Calculated properties

Q: What does RPBE give for dhcp La (P63/mmc)?
A: The spin moment of La is 0.00 μB.

Task: estimate the r2SCAN0 result for tetragonal lanthanum silicide (La5Si3) (I4/mcm).
Answer: spin moment of La 0.34 μB